{"compound": "copper (Cu)", "space_group": "Fm3̄m", "system": "decohesion at a (100) layer of interstitial boron atoms, 1 B per 4 primitive in-plane unit cells (planar density 3.92 × 10¹⁴ cm⁻²), electrically neutral cell, fracture plane between layers initially 1.79 Å apart", "method": "PBEsol on rescaled r2SCAN geometries", "remark": "not checked against measurements", "change in relaxed work of separation per B atom (bulk-to-surface segregation energy, negative if embrittling) [eV]": -0.81, "relaxed (W_sep − W_sep,pure)/W_sep,pure [%]": -14.1, "relaxed cleavage energy (sum over both faces) [J/m^2]": 3.13}